Simulation summary

crystal & space group & case & functional & density of states within about 0.4 eV of the Fermi energy [states/eV per atom] \\
\hline
C14 Be2W & P6_3/mmc, #194 & neutral tungsten-on-beryllium antisite defect (WBe) (site 2 of 2), supercell of 36 atoms & r²SCAN & 0.282 \\